First-principles data

At the MS2 level, CuNiCo4S8 (space group F-43m) (remark: doubtful: it includes the strain energy of another functional's geometry) shows a ΔH_mix relative to CuCo2S4 (Fd-3m) and NiCo2S4 (Fd-3m) of 2.668 meV/atom.